compound & space group & system & theory & remark & result \\
\hline
Ir3Te2 & R32 & on the lattice of Pt3Te2 & HSE06 & - & density of states N(E) averaged over approximately EF ± 0.2 eV 0.471 states/eV per atom \\
ZnCo₂W & P4/mmm & - & LAK & - & density of states N(E) averaged over approximately EF ± 0.2 eV 0.599 states/eV per atom; Fermi-surface average of vF 4.769 10⁵ m/s \\
Co5Al4Ge & P4/mmm & - & HSE06 & - & density of states N(E) averaged over approximately EF ± 0.2 eV 0.221 states/eV per atom; spin polarisation near the Fermi level 12.47 %; largest on-site spin moment 0.985 μB \\
InNiY & P-62m & - & WC & - & density of states N(E) averaged over approximately EF ± 0.2 eV 0.811 states/eV per atom \\
ordered NiGe₀.₅Si₀.₅ & P2₁ & - & vdW-DF & doubtful: it relaxed to a cell whose proportions differ from the given one's by over 8% & density of states N(E) averaged over approximately EF ± 0.2 eV 0.433 states/eV per atom \\
Ir2NiCu2Al5 & Cm & - & HSEsol & - & density of states N(E) averaged over approximately EF ± 0.2 eV 0.318 states/eV per atom \\
AgNi₂Sc₃ & P4/mmm & -1.2% biaxial strain in the (100) plane & PBEsol & - & density of states N(E) averaged over approximately EF ± 0.2 eV 0.717 states/eV per atom; strain energy per atom 1.961 meV per atom; mean in-plane stress σ∥ (positive = tensile) -1.692 GPa \\
InCo & C2/m & - & HSE12 & - & density of states N(E) averaged over approximately EF ± 0.2 eV 0.234 states/eV per atom; spin polarisation near the Fermi level -6.63 %; largest on-site spin moment 2.038 μB \\
Cu₂AgIr₃ & P3m1 & +0.5% biaxial strain in the (10-10) plane & r2SCAN & - & density of states N(E) averaged over approximately EF ± 0.2 eV 0.796 states/eV per atom; strain energy per atom 0.803 meV per atom; mean in-plane stress σ∥ (positive = tensile) 1.937 GPa \\
GaFe₇ & I4/mmm & - & AM05+SOC & - & density of states N(E) averaged over approximately EF ± 0.2 eV 0.949 states/eV per atom; largest on-site spin moment 2.312 μB; largest orbital moment magnitude on any atom 0.058 μB \\
D019 Ti3Sn & P63/mmc & +1.5% uniaxial strain along [0001] & TPSS & doubtful: the average over energy may be far from the value at the Fermi level itself, and can even change the other way & density of states N(E) averaged over approximately EF ± 0.2 eV 1.127 states/eV per atom \\
Nb₃Zr₃Ge₂Si & P-62m & - & PBEsol & - & density of states N(E) averaged over approximately EF ± 0.2 eV 0.709 states/eV per atom \\
rock-salt InP & Fm-3m & - & rSCAN & - & density of states N(E) averaged over approximately EF ± 0.2 eV 0.506 states/eV per atom; Fermi-surface average of vF 7.007 10⁵ m/s \\
MoNb₂Se₄Te₂ & P3m1 & - & r2SCAN & - & density of states N(E) averaged over approximately EF ± 0.2 eV 0.750 states/eV per atom \\
Pd3Si4 & C2/m & -1% biaxial strain in the (001) plane & PBEsol & - & density of states N(E) averaged over approximately EF ± 0.2 eV 0.320 states/eV per atom; mean in-plane stress σ∥ (positive = tensile) -1.676 GPa \\
orthorhombic NiGe & Pnma & +2% biaxial strain in the (001) plane & WC & - & density of states N(E) averaged over approximately EF ± 0.2 eV 0.284 states/eV per atom \\